[r²SCAN] BaSrHfFePN2H in Pmmn: theoretical density = 6.21 g/cm³, cohesive energy = 4.83 eV per atom
[r2SCAN+U] CuCd2O3 in #15: theoretical density = 7.66 g/cm³, energy relative to competing phases = 45 meV atom⁻¹
[r2SCAN+rVV10] In3C5F5 in #1: theoretical density = 4.49 g/cm³, energy relative to competing phases = 29 meV atom⁻¹, cohesive energy = 5.34 eV per atom, DOS(EF) = 0.00 per eV per atom
[r2SCAN+rVV10] MoSi2O7 in P21: theoretical density = 3.42 g/cm³, energy relative to competing phases = 23 meV atom⁻¹, cohesive energy = 6.20 eV per atom
[r2SCAN+U] Co7TaO12 in #146: theoretical density = 6.60 g/cm³
[r2SCAN+rVV10] Bi2Nb4O13 in #5: theoretical density = 6.36 g/cm³, cohesive energy = 6.18 eV per atom
[r²SCAN] WO2 in P63/mmc, no spin: theoretical density = 9.99 g/cm³, cohesive energy = 6.61 eV per atom; vs experimental value: WO2 (P21/c): cohesive energy 6.63 eV per atom (atomization enthalpy at 298 K, from measured heats, thermochemical cycle); WO2 (monoclinic, P21/c): density 10.8 g/cm³ (298 K)
[r2SCAN+U+rVV10] BiMnF6 in #11: theoretical density = 6.05 g/cm³, energy relative to competing phases = 23 meV atom⁻¹